Simulation summary

* holmium dodecaboride in Fm-3m: r²SCAN density 4.69 g/cm³, energy above competing phases -18 meV/atom, states at Fermi level 0.07 per eV per atom [experiment: density = 4.67 g/cm³ (cubic, theoretical density)]
* PbO2 in Fm-3m: HSE density 10.86 g/cm³ [experiment: PbO2 (plattnerite, P42/mnm): density = 9.63 g/cm³ (calculated from X-ray cell)]
* La3Ti2Ge4N11 in P4: r²SCAN density 5.45 g/cm³, energy above competing phases 20 meV/atom, cohesive energy 5.48 eV/atom
* CaTeO3 in P63mc: r²SCAN computed least direct gap 4.74 eV
* terbium orthoniobate (010) in P2/c: r²SCAN surface energy 0.79 J/m²
* siliceous ferrierite (silicon dioxide) in Immm: a fit to the RPA's screening (on r²SCAN's bands) inverse range of the screening 1.25 Å⁻¹
* Li2O in I41/amd: r²SCAN density 1.54 g/cm³, energy above competing phases 102 meV/atom, cohesive energy 3.87 eV/atom [experiment: Li2O (CaF2 type, Fm-3m): density = 2.013 g/cm³; Li2O (Fm-3m): cohesive energy = 275.99 kcal/mol (single crystal, 0 K)]
* Ca3BiTe2 in P-3m1: r²SCAN+rVV10 net magnetic moment 0.00 μB per atom
* Zn2Pt2SnO8 in Pnnm: r²SCAN, harmonic lowest optical phonon at Γ (negative if imaginary) by r2SCAN 21 cm⁻¹, highest phonon at Γ without the LO shift by r2SCAN 742 cm⁻¹, lowest phonon among the waves that double the cell (negative if imaginary) by r2SCAN 14 cm⁻¹, most imaginary phonon (negative, or 0 if there is none) by r2SCAN 0 cm⁻¹, top of the phonon spectrum by r2SCAN 744 cm⁻¹, mean phonon frequency by r2SCAN 378 cm⁻¹
* BiSbS3 in C2/m: HSE assured density-of-states mass of the electrons in HSE06 0.87 mₑ, least vertical distance from the electrons' band to the next, near its edge, in HSE06, up to 5 eV 0.61 eV
* Sr2Hf2(O2)F10 in C2/m: the Bethe-Salpeter equation for an X-ray absorption spectrum (on r²SCAN's bands) cross-section at the first peak of the O K edge by the Bethe-Salpeter equation 5.76 Mb
* YRhO3 in Pnma: r²SCAN density 6.98 g/cm³, energy above competing phases -43 meV/atom, cohesive energy 6.04 eV/atom
* AlSb3O6 in P2_1: r²SCAN+rVV10 volume 15.7 Å³ per atom
* Li2InSb in Fm-3m: r²SCAN+rVV10 formation energy -0.43 eV per atom
* BOF in Pnma, (012) surface: r²SCAN surface energy 0.09 J/m²
* HfSnO4 in Pmn2_1: a fit to the RPA's screening (on r²SCAN's bands) inverse range of the screening 1.45 Å⁻¹
* HfNiGe in F-43m: r²SCAN+rVV10 shear modulus 95 GPa, Young's modulus 238 GPa
* K4AuO in Cmcm: optB86b-vdW formation energy -0.70 eV per atom
* K14TlY10Sc5S30 in C2, gap: own, wavelength: 193, period: 100, width: 30, height: 150: Meep, on r²SCAN wire-grid extinction ratio at 193 nm 36.5 dB, wire-grid transmittance at 193 nm 27 %
* CoCrB2O6 in C2/c: r²SCAN+U (remark: the magnetic order is undecided) net magnetic moment 0.30 μB per atom
* RbLi2I3 in Imm2: HSE computed least direct gap 4.74 eV
* MgTi5N6 in C2/m: r²SCAN, for the best-conducting or the mean polarisation (remark: above a zero of ε1 at 2.30 eV that is too damped to count) energy of the lowest plasmon for the best-conducting or the mean polarisation 11.93 eV
* Ba3CaMg5Bi6 in P31m: r²SCANh volume 35.3 Å³ per atom
* Fe3Al4Ti9N16 (0001) in P3m1: r²SCAN surface energy 1.57 J/m²